First-principles data

- SnCl₃F₃Si (space group No. 12): r²SCAN+rVV10 effective mass of electrons 0.90 mₑ
- PPbF₇ (space group No. 2): rVV10 minimum optical phonon frequency ω_min at the Γ point (imaginary modes negative) 38.87 cm-1